DFT results

1. CoIn6 (No. 123), neutral indium vacancy (VIn) (site 2 of 3), 28-atom cell, In-rich: HSE06 (remark: doubtful: it includes the strain energy of another functional's geometry) formation energy 0.2 eV
2. Sc6P2S3O (No. 2), neutral scandium vacancy (VSc) (next to 3 P and 3 S), 36-atom cell, from the pure elements: r²SCAN+D3(BJ)-ATM formation energy 2.9 eV
3. La3RhAg2In3 (No. 157), neutral antisite indium on the silver sublattice (InAg), 27-atom cell, from the pure elements: r²SCAN+SOC (remark: doubtful: it includes the strain energy of another functional's geometry) formation energy -0.5 eV
4. SrAlVO5 (No. 15), neutral oxygen vacancy (Vac_O) (4-fold site), 32-atom cell, from the pure elements: PBEsol formation energy 5.9 eV
5. La4CoSnBi (No. 11), neutral lanthanum vacancy (VLa) (next to 2 Bi, 1 Co, 4 La and 3 Sn), 28-atom cell, from the pure elements: r²SCAN+rVV10 formation energy 3.4 eV
6. Zn2STe (Cm), neutral S-on-Zn antisite (site 2 of 6), 36-atom cell, from the pure elements: SCAN+rVV10 (remark: doubtful: it includes the strain energy of another functional's geometry) formation energy 2.6 eV
7. Sc2ZrO (No. 65), neutral oxygen vacancy (VO), 36-atom cell, from the pure elements: HSE06 (remark: doubtful: it includes the strain energy of another functional's geometry) formation energy 6.0 eV
8. Ga3Al3N5P (No. 8), neutral aluminum vacancy (VAl) (next to 4 N), 36-atom cell, from the pure elements: SevenNet-0 (machine-learned potential) formation energy 4.2 eV
9. Zr3PbO8 (I-42m), neutral Pb interstitial, 24-atom cell, from the pure elements: SevenNet-0+D3(BJ) (machine-learned potential) formation energy 4.3 eV
10. Y3Ru2Al9 (No. 71), neutral yttrium vacancy (VY) (17-fold site), 42-atom cell, from the pure elements: TPSS (remark: doubtful: it includes the strain energy of another functional's geometry) formation energy 4.5 eV
11. ZrSnS3Se (No. 44), neutral antisite sulfur on the selenium sublattice (SSe), 24-atom cell, from the pure elements: PET-MAD-S 1.6 (machine-learned potential) formation energy -0.3 eV
12. Hf2PdAg3 (P4mm), neutral Ag vacancy (next to 4 Ag, 5 Hf and 1 Pd), 24-atom cell, from the pure elements: PBEsol formation energy 1.6 eV